| compound | functional | breaking C-H bond distance at the TS [Å] | dTS(H-O), forming bond [Å] | modulus of the imaginary harmonic frequency of the transition structure on a rigid slab [cm⁻¹] | Bader charge on the adsorbate in the transition state (net) [e] | ZPE correction to Ea,fwd [eV] |
|---|---|---|---|---|---|---|
| cyclo[CH(O)CH2CH2CHCHCH2CH2CH]* + O* → cyclo[C(O)CH2CH2CHCHCH2CH2CH]* + OH* on Pt(111) | rev-vdW-DF2 | 1.34 | 1.39 | 1541 | -0.68 | -0.09 |